Calculated properties

Task: estimate the DFT-r2SCAN result for the (010) surface of ZrSn2 (space group Fddd) (ending in Sn over Zr).
Answer: out-of-plane displacement of outer tin atoms (positive away from the slab centre) -0.08 Å

Q: What does r2SCAN+U give for a (1 1 1) slab of WCoBa2O6 (space group Fm-3m, no. 225) (top layer half a layer of Co, then BaO3)?
A: The out-of-plane displacement of outer cobalt atoms (positive away from the slab centre) is -0.58 Å.

Task: estimate the DFT-r2SCAN result for a (0001) slab of Al7Au3Nd (space group R-3c, no. 167) (top layer half a layer of Nd, then 3 Al).
Answer: out-of-plane displacement of outer neodymium atoms (positive away from the slab centre) -0.09 Å

Task: estimate the DFT-r2SCAN result for the (011) surface of Sc3Se2S (space group Immm) (ending in half a plane of Sc over Se).
Answer: out-of-plane displacement of outer scandium atoms (positive away from the slab centre) -0.42 Å

Task: estimate the r2SCAN+rVV10 result for a (10-11) slab of ScBa3Te5 (space group P63/mcm, no. 193) (top layer half a layer of BaTe, then Te).
Answer: out-of-plane displacement of outer barium atoms (positive away from the slab centre) -0.23 Å and out-of-plane displacement of outer tellurium atoms (positive away from the slab centre) -0.04 Å

Q: What does DFT-r2SCAN give for a (1 0 1) slab of RhBa2O4 (space group I4/mmm, no. 139) (top layer half a layer of O, then Ba)?
A: The out-of-plane displacement of outer oxygen atoms (positive away from the slab centre) is 0.01 Å.

Q: What does DFT-r2SCAN give for a (0 0 1) slab of Ba2UO10P2 (space group P-1, no. 2) (top layer P, then O)?
A: The out-of-plane displacement of outer phosphorus atoms (positive away from the slab centre) is -0.82 Å.

Task: estimate the r2SCAN+U result for the (010) surface of CuNi2(PO4)2 (space group P21/c) (ending in O (out of PO2) over PO (out of PO2), Ni, O, O, Cu, O, O, Ni and PO2).
Answer: out-of-plane displacement of outer oxygen atoms (positive away from the slab centre) 0.02 Å

Q: What does DFT-r2SCAN give for a (10-11) slab of VCaO3 (space group R-3c, no. 167) (top layer half a layer of CaO, then O)?
A: The out-of-plane displacement of outer calcium atoms (positive away from the slab centre) is -0.02 Å and the out-of-plane displacement of outer oxygen atoms (positive away from the slab centre) is -0.38 Å.

Q: What does DFT-r2SCAN give for a (0 0 1) slab of YLiSiO4 (space group P21/c, no. 14) (top layer O, then O and Li)?
A: The out-of-plane displacement of outer oxygen atoms (positive away from the slab centre) is -0.19 Å.

Q: What does r2SCAN+U give for a (11-20) slab of VAlInF6 (space group P312, no. 149) (top layer F, then F)?
A: The out-of-plane displacement of outer fluorine atoms (positive away from the slab centre) is -0.05 Å.

Q: What does DFT-r2SCAN give for a (0001) slab of Al3PdCa2 (space group P63/mmc, no. 194) (top layer half a layer of Pd, then Ca)?
A: The out-of-plane displacement of outer palladium atoms (positive away from the slab centre) is -0.44 Å.

Task: estimate the DFT-r2SCAN result for a (1 0 0) slab of ZnRuCoNb (space group F-43m, no. 216) (top layer half a layer of NbZn, then CoRu).
Answer: out-of-plane displacement of outer niobium atoms (positive away from the slab centre) -0.26 Å and out-of-plane displacement of outer zinc atoms (positive away from the slab centre) -0.06 Å

Q: What does r2SCAN+rVV10 give for the (100) surface of Sr2BiInSe5 (space group Cmc21) (ending in Sr2BiInSe5 over Sr2BiInSe5)?
A: The out-of-plane displacement of outer strontium atoms (positive away from the slab centre) is -0.34 Å, the out-of-plane displacement of outer bismuth atoms (positive away from the slab centre) is -0.14 Å and the out-of-plane displacement of outer indium atoms (positive away from the slab centre) is -0.20 Å.

Q: What does DFT-r2SCAN give for the (110) surface of Zn2GaPN4 (space group I-4) (ending in half a plane of ZnGa over N)?
A: The out-of-plane displacement of outer zinc atoms (positive away from the slab centre) is -0.27 Å and the out-of-plane displacement of outer gallium atoms (positive away from the slab centre) is -0.36 Å.

Q: What does DFT-r2SCAN give for a (1 0 0) slab of orthorhombic perovskite OsSrO3 (top layer 2 O, then Sr)?
A: The out-of-plane displacement of outer oxygen atoms (positive away from the slab centre) is 0.05 Å.